First-principles data

compound  symmetry  system  functional  remark  result
Ru3Ta  Pm-3m  neutral missing ruthenium atom (v_{Ru}), 32-site supercell  GGA-PBE  -  density of states N(E) averaged over approximately E_F ± 0.4 eV 1.117 states/eV per atom
SnSi2Ge3  P3m1  -  GGA-PBE  doubtful  density of states N(E) averaged over approximately E_F ± 0.2 eV 0.052 states/eV per atom
Ag3Pd(100) surface  I4/mmm  slab thickness = 10.3 Å  revPBE  -  work function 4.3 eV
cotunnite-type calcium dihydride(100) surface  -  slab thickness = 11.8 Å  r2SCAN+D4  -  ionization energy 5.7 eV